DFT results

gaseous Mo(NtBu)(OH)2, name: (tert-butylimido)dihydroxomolybdenum by ωB97X-D3(BJ) (remark: a ground state's spin is unsure) → Mo–N distance 1.689 Å, centre-to-ligand Mo–O distance 1.871 Å, angle subtended at Mo by N and O 116 °, θ_O-Mo-O 127 °
IGZO (P2/m), Al_Ga-F_i, with its cations ordered, in its lowest form at each charge by DD-r2SCAN (remark: not checked against measurements) → relaxation volume in charge state 0 6.8 Å^3
a 3-atom Pd cluster on monolayer h-BN, unreacted with the surface by PBEsol (remark: the same calculation in r2SCAN+rVV10 missed its lab check) → energy of the heaped or upright form less the flat-lying form -0.41 eV
H-covered Si(111), reaction GaCl3(g) + H* → GaCl2* + HCl(g) (exchange with a surface group; the two bonds swap partners) at a surface Si atom, 1.15 nm² cell by HSE06-D3(BJ)//r2SCAN+rVV10 (remark: not checked against measurements) → E_ads of the unreacted molecule (negative = bound) -0.73 eV, reaction energy with both reactants and products at infinite separation 0.00 eV, reaction energy ΔE, separated reactants → adsorbed products (before desorption) -0.34 eV, desorption energy of the volatile product 0.34 eV
β-ZrF4(-111), reaction Zr* + 4 F* + 3 Al(CH3)3(g) → Zr vacancy + ZrF(CH3)3(g) + 3 AlF(CH3)2(g) at a top Zr atom (originally bonded to 6 F), 1.80 nm² cell by HSE06-D3(BJ)//r2SCAN+rVV10 (remark: r2SCAN+rVV10 missed its lab check on which materials etch) → ΔE_rxn per atom removed (overall reaction) 3.37 eV
gas-phase dissociation AuMe(CO)⁺ → Au(CO) + CH3⁺ by ωB97M-V//ωB97X-D3(BJ) (remark: not checked against measurements) → 0 K dissociation energy 4.10 eV
low quartz (silicon dioxide), Sb_Si center, charge +1, atom: O with 1 Si at 1.67 Å and 1 Sb at 1.85 Å, 1.9 Å from the defect by r2SCAN → net Bader charge on O in the ground state -1.36 e, Bader charge difference Δq of O (defective minus pristine crystal) 0.26 e
ZB ZnS(110) at a coverage of 1 H2S per top-layer Zn (2/3 as H2S*, 1/3 as SH* + H*), band of the S-H stretch of SH2 bonded to Zn (the 4th highest in wavenumber of 6 such; one mode per cell), 1.2 nm² cell by PBEsol (remark: not checked against measurements; rough, from few k-points) → IR intensity per cell summed over both in-plane directions 4100 km/mol
pair of neutral Ca and Cd atoms in vacuum, lowest electronic state found, relative to the separate atoms by scalar-relativistic Hartree-Fock (remark: not checked against measurements) → potential energy of interaction with the atoms 3.25 Å apart 0.341 eV
Br_Cu defect 3.7 Å below the Cu(110) surface by RPBE on rescaled rev-vdW-DF2 geometries (remark: the same calculation in rev-vdW-DF2 missed its lab check on pure metals) → substitution energy of Br for Cu (Br referenced to gas-phase HBr minus ½ H2, Cu to solid Cu) 2.64 eV
dissociation step *Al(CH3)F → *AlF + *CH3 on the (110) facet of NiAl terminated by both Al and Ni by rev-vdW-DF2 → breaking Al-C bond distance at the TS 2.99 Å, magnitude of the imaginary vibrational wavenumber at the saddle point, slab kept rigid 92 cm⁻¹, net atomic Bader charges summed over the adsorbate in the transition state 0.07 e, zero-point vibrational energy correction to the forward reaction barrier -0.03 eV
gas-phase reaction PH2(OSiMe3) → PH2 + OSiMe3 by a collision-limit estimate on PBE0-D3(BJ) (remark: not checked against measurements) → log10 of the upper-bound first-order rate constant (s⁻¹) in the high-pressure limit at 200 °C -22.3, log10 of the upper-bound first-order rate constant (s⁻¹) in the high-pressure limit at 300 °C -15.2, log10 of the upper-bound first-order rate constant (s⁻¹) in the high-pressure limit at 400 °C -10.2